First-principles data

1. clean molybdenum (110) surface, reaction C8H17S* → C8H16 + SH* at a full inhibitor layer of 1-octanethiol (bound by OctSH → C8H17S* + ½ H2; 5.9 per nm²), 1.54 nm² cell: transition-state theory on r2SCAN+rVV10 (remark: this method missed its lab check on layers' densities and losses; a higher saddle may lie on the way; with estimated vibrations) kB T² d ln k_fwd/dT at 250 °C 1.97 eV, log10 of the forward Arrhenius prefactor in s⁻¹ at 250 °C 13.4, base-10 logarithm of the forward rate constant in s⁻¹ at 250 °C -5.6, log10 kr (reverse reaction, kr in s⁻¹) at 250 °C 8.8
2. W(110) with a (2×1) array of threefold-coordinated O adatoms at a coverage of 0.5 ML, reaction Hf(NMe2)4 → C8H23HfN4* + H* (by C-H scission, on the surface's metal atoms; Hf(NMe2)4 = tetrakis(dimethylamido)hafnium) at a full inhibitor layer of (dimethylamino)trimethylsilane (bound by SiMe3(NMe2) → SiC3H9* + C2H6N*; 1.2 per nm²), 1.70 nm² cell: r2SCAN+rVV10 Bader charge of the reacting W atom at the transition state 0.54 e, Bader charge of the reacting C atom at the transition state 0.58 e, Bader charge of the reacting H atom at the transition state -0.35 e
3. a-HfO2 with a surface OH coverage of 6.7 per nm², reaction [C6H5FN]* + HfCl4 → Cl* + [C6H5FN]HfCl3 at a full inhibitor layer of FC6H4NH2 (bound by FC6H4NH2 + OH* → C6H5NF* + H2O; 3.3 per nm²), 1.19 nm² cell, gas at 10 Pa: transition-state theory on ωB97M-V//r2SCAN+rVV10 (remark: not checked against measurements; from a constrained structure, not a true saddle; one patch of a glass that a learned potential made; the constraint may raise the top; with estimated vibrations) log10 of the forward rate constant from the adsorbed state (s⁻¹) at 250 °C 7.2
4. bare TiN(100) slab, reaction Co(CO)3(NO) → O* + C3CoNO3* at a full inhibitor layer of aniline (bound by aniline → C6H6N* + ½ H2; 4.5 per nm²), 1.78 nm² cell, gas at 10 Pa: transition-state theory on r2SCAN+rVV10 (remark: not checked against measurements; with estimated vibrations) Ea(from adsorbed state, 250 °C) in the Arrhenius rate law 1.91 eV, log₁₀ of the Arrhenius prefactor for the surface reaction starting from the adsorbed state, in s⁻¹, at 250 °C 10.6, log10 of the forward rate constant from the adsorbed state (s⁻¹) at 250 °C -7.8, log10 kr (reverse reaction, kr in s⁻¹) at 250 °C -6.7, log10 of the fraction of impinging molecules that react at 250 °C -22.7
5. a-SiO2 with a surface OH coverage of 4.1 per nm², bis(hexafluoroacetylacetonato)copper adsorbed on a full inhibitor layer of (dimethylamino)trimethylsilane (bound by SiMe3(NMe2) + H* → SiC3H9* + C2H7N; 2.8 per nm²), less one molecule per cell,, 1.45 nm² cell, gas at 10 Pa: transition-state theory on ωB97M-V//r2SCAN+rVV10 (remark: not checked against measurements; one patch of a glass that a learned potential made; the slab has a lower form; with estimated vibrations) log₁₀ of the equilibrium fractional surface coverage of the undissociated molecule at 250 °C, reactions excluded -5.7
6. clean copper (110) surface, reaction RuO4 → RuO3* + O*, 1.08 nm² cell, gas at 10 Pa: transition-state theory on r2SCAN+rVV10 (remark: this method missed its lab check on sticking probabilities; the product can fall back, so it assumes a further step that takes 1 s) log10 of the net rate per site in s⁻¹ at 150 °C, ignoring competing reactions -0.7, log10 of the net rate per site in s⁻¹ at 250 °C, ignoring competing reactions -0.6, log10 of the net rate per site in s⁻¹ at 350 °C, ignoring competing reactions -0.5, log10 of the net rate per site in s⁻¹ at 450 °C, ignoring competing reactions -0.4
7. pristine Si–Co–Si trilayer-terminated CoSi2(111), reaction [C6H6N]* + MoCl5 → Cl* + [C6H6N]MoCl4 at a full inhibitor layer of aniline (bound by aniline → C6H6N* + H*; 3.6 per nm²), 1.10 nm² cell: r2SCAN+rVV10 (remark: an unconfirmed saddle) Bader charge of the reacting Si atom at the transition state 0.86 e, Bader charge of the reacting N atom at the transition state -1.47 e, Bader charge of the reacting Mo atom at the transition state 1.78 e, Bader charge of the reacting Cl atom at the transition state -0.72 e
8. amorphous Ta2O5 with 4.7 OH per nm² after the reaction O-H* + Ru(EtCp)(NC4H4) → O-Ru(EtCp)* + pyrrole, reaction Ru(EtCp)* + H2 → RuH* + EtCpH, 1.27 nm² cell, gas at 10 Pa: transition-state theory on rev-vdW-DF2//r2SCAN+rVV10 (remark: not checked against measurements; a lower path may exist; one patch of a glass that a learned potential made; the product can fall back, so it assumes a further step that takes 1 s; the slab has a lower form) log10 of the net rate per site in s⁻¹ at 150 °C, ignoring competing reactions -11.8, log10 of the net rate per site in s⁻¹ at 250 °C, ignoring competing reactions -11.1, log10 of the net rate per site in s⁻¹ at 350 °C, ignoring competing reactions -8.2, log10 of the net rate per site in s⁻¹ at 450 °C, ignoring competing reactions -6.0
9. clean ruthenium (0001) surface, reaction Ru(EtCp)2 → C14H17Ru* + H* (by C-H scission; Ru(EtCp)2 = bis(ethylcyclopentadienyl)ruthenium) at a full inhibitor layer of acetone (bound by acetone → C3H5O* + ½ H2; 4.4 per nm²), 1.57 nm² cell: r2SCAN+rVV10 (remark: a spectator ligand has slipped on or left its metal; an unconfirmed saddle; the inhibitors move aside, over an unknown barrier) Bader charge of the reacting Ru atom at the transition state 0.13 e, Bader charge of the reacting C atom at the transition state -0.30 e, Bader charge of the reacting H atom at the transition state -0.02 e
10. 4H-SiC(0001), with one H on each top Si atom, reaction Si-H* + MoCl5 → Si-Cl* + MoHCl4, 0.98 nm² cell: optB88-vdW//r2SCAN+rVV10 (remark: not checked against measurements; on the hexagonally stacked one of this polytype's two terraces) adsorbed-product state energy with respect to the isolated reactants -0.70 eV, ΔE_rxn (separated reactants → separated products) -0.22 eV, product desorption energy 0.48 eV
11. bare TaN(100), cubic phase, distorted, reaction pyridine → C5H4N* + H* (by C-H scission, on the surface's metal atoms), 1.54 nm² cell, gas at 10 Pa: transition-state theory on r2SCAN+rVV10 (remark: this method missed its lab check on sticking probabilities; a structure isn't fully relaxed; its electronic state is in doubt; the ideal slab's distortion is peculiar to this cell) log10 kr (reverse reaction, kr in s⁻¹) at 250 °C 0.4
12. hydroxylated wz-ZnO(0001) slab with a bridging OH surface density of 5.6 nm⁻², reaction Ru(tmm)(CO)3 → RuC7H6O3* (in which the surface's O-H bond parts; Ru(tmm)(CO)3 = tricarbonyl(trimethylenemethane)ruthenium) at a full inhibitor layer of (dimethylamino)trimethylsilane (bound by SiMe3(NMe2) + H* → SiC3H9* + C2H7N; 2.8 per nm²), less one molecule per cell,, 1.44 nm² cell, gas at 10 Pa: transition-state theory on rev-vdW-DF2//r2SCAN+rVV10 (remark: not checked against measurements; other bonds change too; the polar slab has an unscreened field; the product can fall back, so it assumes a further step that takes 1 s; with estimated vibrations) log10 of the net rate per site in s⁻¹ at 150 °C, ignoring competing reactions -5.5, log10 of the net rate per site in s⁻¹ at 250 °C, ignoring competing reactions -7.4, log10 of the net rate per site in s⁻¹ at 350 °C, ignoring competing reactions -8.6
13. β-Si3N4(0001) surface with OH and NH densities of 6.0 and 6.0 nm⁻², respectively, reaction O-H* + Mo(PhEt)2 → O-Mo(PhEt)(PhEt·H)* (Mo(PhEt)2 = bis(ethylbenzene)molybdenum), 1.50 nm² cell, gas at 10 Pa: transition-state theory on optB88-vdW//r2SCAN+rVV10 (remark: r2SCAN+rVV10 missed its lab check on sticking probabilities; a lower path may exist; the product can fall back, so it assumes a further step that takes 1 s; the slab has a lower form) log10 of the net rate per site in s⁻¹ at 150 °C, ignoring competing reactions -9.5, log10 of the net rate per site in s⁻¹ at 250 °C, ignoring competing reactions -10.6, log10 of the net rate per site in s⁻¹ at 350 °C, ignoring competing reactions -11.3, log10 of the net rate per site in s⁻¹ at 450 °C, ignoring competing reactions -11.8
14. amorphous MoO3 with 4.1 OH/nm² (model of the native oxide on Mo), bis(ethylcyclopentadienyl)ruthenium adsorbed on a full inhibitor layer of aniline (bound by aniline + OH* → C6H6N* + H2O; 2.7 per nm²), less one molecule per cell,, 1.46 nm² cell, gas at 10 Pa: transition-state theory on optB88-vdW//r2SCAN+rVV10 (remark: not checked against measurements; one patch of a glass that a learned potential made; with estimated vibrations) log₁₀ of the equilibrium fractional surface coverage of the undissociated molecule at 250 °C, reactions excluded -3.1
15. amorphous RuO2 film on Ru(0001) bearing 3.8 OH/nm² (model of the native oxide on Ru), reaction C2H3O2* + H2O → AcOH + OH* at a full inhibitor layer of acetic acid (bound by AcOH + OH* → C2H3O2* + H2O; 3.8 per nm²), 1.57 nm² cell: optB88-vdW//r2SCAN+rVV10 (remark: r2SCAN+rVV10 missed its lab check on layers' densities and losses; its electronic state is in doubt; one patch of a glass that a learned potential made) energy of the separated products relative to the separated reactants, with surface annealing 0.73 eV
16. amorphous Al2O3 with 7.2 F per nm², reaction F* + HfCl4 → Cl* + HfFCl3 at a full inhibitor layer of aniline (bound by aniline → aniline*; 0.9 per nm²), 1.11 nm² cell, gas at 10 Pa: transition-state theory on rev-vdW-DF2//r2SCAN+rVV10 (remark: not checked against measurements; in the adsorbed product the ligand only bridges to the surface; one patch of a glass that a learned potential made; the slab has a lower form; with estimated vibrations) log10 kr (reverse reaction, kr in s⁻¹) at 250 °C 10.2, activation energy from the local Arrhenius slope for gaseous product desorption at 250 °C 0.97 eV, log10[k_des(product) (s⁻¹)] at 250 °C 8.4